DFT results

Si(111), with one H on each top Si atom, etch step (*Si)GeH2Cl + HF(g) + H2O(g) → *SiH + GeH2ClF(g) + H2O(g) (HF breaking the last Ge-Si back bond, with H2O as the proton's relay), 1.15 nm² cell by transition-state theory on ωB97M-V//r²SCAN+rVV10 with a CCSD(T) cluster correction (remark: r2SCAN+rVV10 missed its lab check on barriers) => log10 of the rate constant of crossing the barrier in s⁻¹ (from the adsorbed state, 25 °C) -24.8, log10 of the rate constant of crossing the barrier in s⁻¹ (from the adsorbed state, 250 °C) -9.5, log10 of the rate constant of crossing the barrier in s⁻¹ (from the adsorbed state, 600 °C) -1.5
the Σ99 (771)[1-10] symmetric tilt grain boundary in rock-salt TiN by r2SCAN meta-GGA (remark: not checked against measurements) => work of cleaving the perfect crystal on the boundary's planes 6.01 J/m²
ZnInGaO4 (space group R3m), Y on In's site, ordered model, neutral, 1e20 defects/cm³, 300 K, relaxation-time approximation by PBEsol (partly with r²SCAN force constants) + T-matrix and Boltzmann transport (remark: the same calculation in r2SCAN missed its lab check; the real, disordered material conducts heat much less well) => phonon frequency (below which 50% of the heat is carried) 1.7 THz, phonon mean free path (below which 50% of the heat is carried) 170 nm
Ru(EtCp)2 adsorbed on hydroxylated wurtzite ZnO(10-10), with 3.0 terminal OH, 3.0 bridging OH and 3.0 H2O per nm², adsorbed as the whole molecule, 0.75 per square nanometre by ωB97M-V//r²SCAN+rVV10 (remark: not checked against measurements) => adsorption energy (negative if bound) -0.98 eV
amorphous In-Zn oxide (In:Zn = 5:1), O atom (bonded to 4 In; 3.11 Å from the defect) at an O vacancy (charge 0; the missing O was bonded to 3 In and 1 Zn; nearest metals In at 1.8 Å, Zn at 2.4 Å, In at 2.6 Å, In at 2.7 Å and In at 3.0 Å) by r2SCAN meta-GGA (remark: not checked against measurements; a learned potential made the glass; it may ionize in a larger cell; with the core hole its sign may differ) => initial-state O 1s binding-energy shift (relative to its element's mean in the defect-free film) 0.88 eV, initial-state O 1s binding-energy shift (relative to the same atom without the defect) 0.19 eV
formation of the MoF3⁺/NH2⁻ ion pair in electron collisions with free MoF3(NH2) molecules by r²SCAN-D4//ωB97X-D3(BJ) (remark: not checked against measurements) => thermochemical threshold energy at 0 K 11.72 eV
third transition structure along the Si–N scission pathway for the aqueous reaction of H3PO4 with silicon nitride modeled as a Si(NH2)2(OH)-NHSiH3 cluster, 3 further explicit waters, etchant at 1 mol/L, associative path; at this point: Si-N breaks by B3LYP-D4/C-PCM => Si-N distance (bond to the leaving group) 2.920 Å, magnitude of the imaginary frequency 66 cm-1
RhSi (rhodium silicide) (space group Pnma, no. 62), Rh vacancy defect (VRh) by DFT (PBEsol) (remark: the same calculation in r2SCAN missed its lab check on diffusion in compounds; a lower path may exist) => migration barrier (along a) 2.67 eV, activation energy of diffusion, formation plus migration (along a, stoichiometric crystal at 300 °C) 4.89 eV, migration barrier (along b) 2.81 eV, activation energy of diffusion, formation plus migration (along b, stoichiometric crystal at 300 °C) 5.03 eV, migration barrier (along c) 3.31 eV, activation energy of diffusion, formation plus migration (along c, stoichiometric crystal at 300 °C) 5.53 eV
TaCl5 on the 2×1 reconstructed Ge(100) surface terminated by one Cl per dimer atom, adsorbed as the whole molecule, 0.78 per square nanometre by r²SCAN+rVV10 => net Bader charge on the adsorbate -0.06 e, vacuum level shift on adsorption 0.09 eV
clean monoclinic ZrO2(-111) surface, C atom (bonded to 2 H, O and C) of intact adsorbed EtOH, coverage 0.75 × 10¹⁴ cm⁻² by r²SCAN+rVV10 => bond length C-H 1.09 Å, bond length C-O 1.43 Å, bond length C-C 1.51 Å, height above the adsorbate-free surface's top heavy atom 1.9 Å
transition state of the gas-phase reaction HN(CH3)2 + SiH(NH2)3 → H2 + Si(NH2)3(N(CH3)2), singlet path; second reactant: a molecular model of a hydride on nitride; surface modeled: silicon nitride by ωB97X-D3(BJ) => magnitude of the imaginary frequency 1285 cm-1, H-Si distance (additional bond between the two reactants) 1.98 Å, H-Si Mayer bond order (additional bond between the two reactants) 0.17, total Hirshfeld charge on the first reactant's atoms 0.13 e
CH4 adsorbed on the clean Cu(111) surface, adsorbed as the whole molecule, 1.14 per square nanometre by vdW-DF2 (remark: the same calculation in r2SCAN+rVV10 missed its lab check) => adsorption energy (negative if bound) -0.12 eV
clean GaAs(001)-β2(2×4), reaction Ga(CH3)3(g) → Ga(CH3)2* + CH3* (dissociative adsorption) at the two atoms of one dimer (bare As and bare As), top dimer, 2.55 nm² surface cell by rev-vdW-DF2//r²SCAN+rVV10 (remark: r2SCAN+rVV10 missed its lab check on barriers; a barrierless path may exist) => activation barrier (from the adsorbed state) 1.28 eV, transition-state energy (relative to the separated reactants) 0.76 eV, reverse barrier 1.76 eV, overall barrier (largest rise from any state to a later one) 1.28 eV
amorphous Si3N4 with 4.3 NH2 and 4.3 NH per nm², carrying the product of N-H* + RuCp2 → N-Ru(C5H5)* + CpH, H2 adsorbed, A = 1.16 nm² per cell by r²SCAN+rVV10 (remark: one patch of a glass that a learned potential made; the reference surface relaxed to a lower form; the slab has a lower form) => shortest distance from the molecule's H to the surface's Ru 2.99 Å, net Bader charge of the adsorbed molecule -0.02 e
a 6-atom Mo cluster on bare MgO(100), lowest form found, unreacted with the surface by rev-vdW-DF2 (remark: the same calculation in r2SCAN+rVV10 missed its lab check; the program warned about an electronic state) => energy to detach one atom as an isolated adatom 4.71 eV
F_Si defect 5.4 Å beneath the Sc-terminated (010) surface of ScSi, axes c < a < b, F relaxes off the site by rev-vdW-DF2 => height of F above the clean surface's top atoms -4.52 Å, displacement of F from the lattice site 1.07 Å, distance from F to the nearest Sc 2.07 Å, Bader charge of F -0.88 e, largest displacement of a host atom 0.19 Å
transition state for diffusion of C into the Al-terminated θ-CuAl2(001) surface, θ_C = 1.4 atoms/nm², between the lowest energy minima in the depth ranges 0–2.15 Å and 2.15–4.3 Å by rev-vdW-DF2 => largest displacement of a host atom 0.56 Å, strain energy of the host lattice 0.79 eV
Ru (ruthenium) (space group P63/mmc, no. 194), uniaxial strain ⊥ (11-20), zero transverse strain by DFT (PBEsol) (remark: not checked against measurements; in r2SCAN an instability sets in before the peak) => ideal strength in uniaxial strain (first peak of the true stress) 46.8 GPa, engineering tensile strain at the peak stress 18 %
monoclinic (P21/c) ZrO2 with N on 3.12% of the anion sites and F on 3.12% of the anion sites, fully relaxed Zr32O60N2F2 supercell by r2SCAN meta-GGA (remark: not checked against measurements) => shortest edge of the pseudocubic cell 5.170 Å, middle edge of the pseudocubic cell 5.221 Å, longest edge of the pseudocubic cell 5.341 Å
gaseous AlH3(PMe3), name: trihydrido(trimethylphosphine)aluminium by r²SCAN-D4//ωB97X-D3(BJ) (remark: not checked against measurements) => vertical ionization energy 9.13 eV, adiabatic ionization energy (the cation is in loosely held pieces) 7.65 eV
Pd–Au pair (neutral atoms, isolated), lowest-energy state found, zero impact parameter, as a function of c.m. collision energy by scalar-relativistic LDA (remark: not checked against measurements) => distance of closest approach (at 1000 eV) 0.743 Å, distance of closest approach (at 3000 eV) 0.547 Å
Heusler LuNi2Sn, relaxed using the r2SCAN functional by HSE06 + Boltzmann transport with a constant mean free path (remark: the same calculation in r2SCAN missed its lab check) => ordinary weak-field Hall coefficient at 295 K (negative if electron-like) 3.52 ×10⁻¹⁰ m³/C
the reaction CCH2CH2C* → CCH2CHC* + H* on Ir(111) by optB88-vdW//rev-vdW-DF2 (remark: not checked against measurements) => reaction energy (each species adsorbed separately) 0.35 eV
α-cristobalite SiO2(101) surface with 4.9 NH2 groups per nm², HfCl4 adsorbed, A = 1.63 nm² per cell by rev-vdW-DF2//r²SCAN+rVV10 (remark: not checked against measurements; the slab has a lower form; the surface is metastable, as it has a lower form) => molecular adsorption energy (negative if bound) -1.43 eV
N dopant at the O site of amorphous In-Zn-O with cation ratio In:Zn = 1:5, site: O, original neighbors: Zn 1.96 Å, Zn 1.98 Å, Zn 2.00 Å, In 2.23 Å, Fermi level: CBM, reference states: ½N2 and ½O2 by r2SCAN meta-GGA (remark: a learned potential made the glass; not checked against measurements, and a related check on crystals missed; one site in one model; in a larger cell the conduction band may take its electrons) => formation energy (charge -1) 4.28 eV
a-InGaZnO (In:Ga:Zn = 3:1:2), Ga atom (bonded to 4 O; 3.38 Å from the defect) at an O vacancy holding one H (charge -1; as H on metal; the missing O was bonded to 2 In, 1 Ga and 1 Zn; nearest metals Zn at 1.9 Å, Ga at 2.0 Å, In at 2.1 Å, In at 2.4 Å and Ga at 3.4 Å) by LAK on r²SCAN geometries (remark: such values missed their lab check; a learned potential made the glass; it may ionize in a larger cell; metals trap two of the electrons, and in HSE06 such forms are almost never as stable as charge +1) => quadrupole coupling C_Q of ⁷¹Ga 18.9 MHz
Al(CH3O)Cl2(a) → Al(CH3O)Cl(a) + Cl(a) on the Al-terminated (110) face of Al3Ta by harmonic transition-state theory on RPBE//rev-vdW-DF2 => log10 of the forward rate constant in s⁻¹ (200 °C) 8.2, log10 of the forward rate constant in s⁻¹ (300 °C) 9.1, log10 of the forward rate constant in s⁻¹ (400 °C) 9.7, log10 of the backward rate constant in s⁻¹ (300 °C, per site at unit coverages) 12.8, log10 of the reaction probability per collision from the gas (300 °C) 0.0
layered hexagonal (held flat) AlN with Nd on 25% of the cation sites, stress-free, one quasi-random Al36Nd12N48 cell by r2SCAN meta-GGA (remark: not checked against measurements) => energy relative to the wurtzite phase 324.2 meV per formula unit
polar o-ZrO2 co-doped on the cation sublattice with La (6.25%) and Mo (3.12%), fully relaxed, single Zr29La2MoO64 SQS by r2SCAN meta-GGA (remark: not checked against measurements) => mean optical permittivity 5.06
uncovered (110) face of tungsten, N atom (in C8H24N4Ta; bonded to 2 C and Ta, and to W of the surface; one of 3 alike) of reacted Ta(NMe2)5 (split into C8H24N4Ta (on W) and C2H6N (on W)), coverage 0.88 × 10¹⁴ cm⁻² by PBEsol ΔSCF on r²SCAN+rVV10 geometries (remark: its lab check passed, but had no case like this; other products may be lower) => core-level N 1s binding energy (from the Fermi level, calibrated to one measured line) 398.77 eV
the gas-phase reaction AlH(CH3)Cl → AlHCl + CH3 by a collision-limit estimate on r²SCAN-D4//PBE0-D3(BJ) with Lindemann falloff (remark: not checked against measurements) => log10 of an upper bound on the rate constant in s⁻¹ (300 °C, in 100 Pa of N2) -12.4
InN (indium nitride) (space group P63mc, no. 186), 30° Shockley partial dislocation on the basal plane, Burgers vector 1/3⟨1-100⟩, line along ⟨11-20⟩, glide plane (0001), core structure: glide set, unreconstructed, dipole array with cores 17 Å apart by r2SCAN meta-GGA (remark: not checked against measurements; the cell has little or no gap, so it may not be converged) => shortest In-N bond (at the In core) 2.08 Å, longest In-N bond (at the In core) 2.25 Å